Relaxed structures from a DFT study of an ordered monolayer of the alcohol C18H38O (R-OH → RO* + H*, R = octadecyl, H* on a surface anion) on bare β-Ga2O3(010)

They can include metastable forms, forms that only their symmetry keeps from distorting, and reference structures, such as a clean host or a free molecule. Many lattices were held, and may come from another functional. Learned potentials proposed many of the starting structures, and made any amorphous part.

A slab (18 C, 24 Ga, 38 H and 37 O atoms), relaxed in rev-vdW-DF2 with the first 20 atoms held:
117
Lattice="2.8843 11.8541 0 -5.7975 0 0 0 0 54" pbc="T T F"
O -4.342 0.069 1.014
O -4.298 3.641 1.036
O -1.664 3.983 1
O -1.263 7.878 1
O 1.372 8.219 1.036
O 1.416 11.791 1.014
Ga -4.383 1.8 1.404
Ga -0.049 4.481 1.366
Ga -2.877 7.38 1.366
Ga 1.456 10.06 1.404
Ga -1.458 0.983 2.488
Ga -2.792 4.064 2.471
Ga -0.135 7.796 2.471
Ga -1.469 10.877 2.488
O 0.099 5.854 2.574
O -3.025 6.006 2.574
O 0.068 2.008 2.723
O -2.979 2.07 2.684
O 0.053 9.79 2.684
O -2.995 9.852 2.723
O -1.479 0.019 4.147
O -4.219 3.888 4.14
O -1.608 4.08 4.076
O -1.3 7.783 4.117
Ga -4.48 1.883 4.231
Ga 0.018 4.939 4.213
Ga -2.936 6.948 4.233
O 1.292 7.972 4.164
O -1.411 11.819 4.159
Ga 1.55 9.949 4.252
Ga -2.779 4.059 5.58
Ga -1.456 1 5.73
O 0.105 1.972 5.737
O -3.03 2.053 5.661
Ga -0.17 7.827 5.688
O -2.97 9.86 5.699
Ga -1.395 10.837 5.75
O 0.037 5.917 5.763
O -2.973 5.966 5.798
O 0.148 9.77 5.754
Ga -4.346 1.905 7.15
O -1.585 3.86 7.122
O -4.318 3.835 7.178
O 1.198 11.8 7.248
O -4.448 0.044 7.285
Ga -0.065 4.899 7.338
O -1.358 7.893 7.292
Ga 1.759 9.923 7.257
O 1.303 7.999 7.357
Ga -2.934 6.889 7.468
Ga -2.882 4.03 8.501
Ga -0.116 7.577 8.705
O -3.166 2.172 8.771
O -3.113 9.928 8.841
O -2.955 5.779 8.924
O -0.039 5.782 8.895
Ga -1.992 0.704 8.993
Ga -2.153 11.446 9.077
O -0.288 1.039 9.536
O -0.384 11.359 9.807
H -0.141 10.355 9.919
O -0.02 8.795 10.076
H 2.002 8.764 10.605
H 0.681 6.426 10.784
C 1.031 8.53 11.073
H -2.67 6.865 11.228
H -3.865 4.615 11.308
H -1.356 4.762 11.48
C 1.016 7.097 11.593
H -2.431 2.488 11.656
H 0.063 2.585 11.929
H 0.852 9.262 11.88
C -3.397 6.594 12.016
H -1.027 0.346 12.208
C -3.377 5.075 12.193
C -1.975 4.489 12.359
H 0.28 6.981 12.408
C -1.978 2.971 12.547
H -4.332 0.497 12.559
C -0.59 2.383 12.799
H -3.06 7.089 12.946
H -2.44 10.093 12.87
C -0.605 0.88 13.083
H -4.005 4.784 13.057
H -1.481 4.961 13.232
C -5.018 0.318 13.41
H -2.645 2.711 13.391
H -0.013 10.368 13.522
H -0.134 2.906 13.664
H -1.124 8.106 13.746
C -2.142 10.683 13.76
H -1.288 0.675 13.93
H -4.599 0.885 14.265
C -0.796 10.173 14.28
H 1.312 8.353 14.358
H -2.92 10.493 14.526
H 0.154 6.102 14.558
C -0.808 8.685 14.635
H -3.177 6.325 15.041
C 0.54 8.152 15.126
H -4.352 4.07 15.215
H -0.504 10.762 15.171
C 0.523 6.655 15.444
H -1.581 8.499 15.407
H -1.859 4.268 15.482
H -2.927 1.977 15.69
C -3.907 6.095 15.84
H 0.855 8.717 16.025
C -3.906 4.585 16.09
H -0.21 6.456 16.249
C -2.508 4.016 16.341
C -2.5 2.503 16.56
H -1.478 2.12 16.711
H -3.54 6.618 16.744
H -4.565 4.347 16.948
H -2.06 4.521 17.217
H -3.1 2.224 17.442

A slab (18 C, 24 Ga, 38 H and 37 O atoms), relaxed in rev-vdW-DF2 with the first 20 atoms held:
117
Lattice="2.8843 11.8541 0 -5.7975 0 0 0 0 54" pbc="T T F"
O -4.342 0.069 1.014
O -4.298 3.641 1.036
O -1.664 3.983 1
O -1.263 7.878 1
O 1.372 8.219 1.036
O 1.416 11.791 1.014
Ga -4.383 1.8 1.404
Ga -0.049 4.481 1.366
Ga -2.877 7.38 1.366
Ga 1.456 10.06 1.404
Ga -1.458 0.983 2.488
Ga -2.792 4.064 2.471
Ga -0.135 7.796 2.471
Ga -1.469 10.877 2.488
O 0.099 5.854 2.574
O -3.025 6.006 2.574
O 0.068 2.008 2.723
O -2.979 2.07 2.684
O 0.053 9.79 2.684
O -2.995 9.852 2.723
O -4.239 3.873 4.147
O -1.607 4.08 4.076
O -1.327 7.777 4.072
O 1.312 7.987 4.148
O -1.487 0.024 4.153
Ga 0.014 4.925 4.198
Ga -2.946 6.924 4.211
O -1.436 11.836 4.156
Ga -4.491 1.881 4.317
Ga 1.573 9.979 4.317
Ga -0.139 7.876 5.547
Ga -2.796 3.984 5.561
Ga -1.498 0.993 5.734
O -3.014 2.079 5.685
O -2.991 5.899 5.738
O 0.071 5.958 5.725
O 0.094 9.778 5.688
Ga -1.412 10.881 5.746
O 0.104 1.915 5.84
O -3.015 9.952 5.836
O -4.365 3.866 7.219
O -1.6 4.065 7.164
O -1.333 7.756 7.157
O 1.448 7.993 7.225
O -4.236 0.028 7.349
Ga -0.032 4.97 7.285
Ga -2.908 6.838 7.346
O 1.334 11.85 7.335
Ga -4.748 1.884 7.573
Ga 1.844 9.99 7.557
Ga -0.021 7.854 8.435
Ga -2.914 4.061 8.482
Ga -1.731 1.101 8.85
O 0.24 9.589 8.823
O -3.16 2.313 8.862
O -3.102 5.834 8.93
O 0.16 6.032 8.92
Ga -1.187 10.805 8.886
O -0.141 1.923 9.012
O -2.758 9.938 8.994
H 1.188 5.93 9.132
O -2.874 0.012 9.984
H 1.216 9.701 10.876
H -3.199 7.662 11.044
H -0.67 0.141 11.377
C -2.815 0.226 11.416
H -1.795 5.376 11.454
H -2.936 1.309 11.608
H -0.796 7.669 11.64
H -2.204 9.898 11.581
C 1.468 10.018 11.899
H -0.788 11.557 11.872
C 1.386 11.543 11.961
C -2.908 7.921 12.08
H -0.379 3.158 12.239
H 0.601 5.454 12.171
C -2.96 9.441 12.249
C -1.527 5.787 12.447
C -1.537 7.316 12.388
H 0.703 9.59 12.576
H -3.665 7.457 12.743
C -0.186 5.216 12.913
H -1.373 0.053 12.997
H -2.32 5.456 13.147
H -3.858 3.371 13.155
C -0.202 3.71 13.184
H -4.971 1.124 13.327
H -2.676 9.71 13.285
H -1.182 7.709 13.363
C -4.711 3.204 13.841
H -1.059 3.476 13.848
H 0.107 5.735 13.847
C -4.765 1.726 14.232
H -0.85 11.042 14.175
H -2.618 1.462 14.264
H -4.503 3.814 14.743
H 0.378 9.056 14.744
C -3.488 1.206 14.899
H 0.172 1.558 14.909
H 1.699 7.004 14.999
H 1.522 11.302 15.079
C -0.629 11.547 15.136
H -2.998 9.223 15.476
H -1.652 7.043 15.621
C 0.665 9.435 15.744
C 0.67 10.966 15.702
H -1.471 11.292 15.807
H -3.327 1.735 15.858
C -3.783 7.286 16.021
C 2.007 8.812 16.132
H -2.443 5.565 16.217
C -2.418 6.662 16.317
H -0.123 9.085 16.438
H 1.252 6.864 16.702
H 0.856 11.372 16.714
H -3.518 9.113 17.162
H -2.084 6.899 17.34
